At the r2SCAN on r2SCAN+rVV10 geometries level, a free-standing (111) film of 6 cation layers cut from polar orthorhombic (Pca21) ZrO2 (polar axis c, with 1 × (OH⁻ added on the positive face and H⁺ added on the negative face), doped with 2 Y for Zr and 1 O vacancy per 46 Å² cell, dopants in the outermost cation layer at the polarization's negative face) (remark: the same calculation in r2SCAN+rVV10 missed its lab check; includes a lasting rearrangement of the host) shows a ΔE_seg of Y from the middle of the slab (favorable if < 0) of -0.627 eV per Y.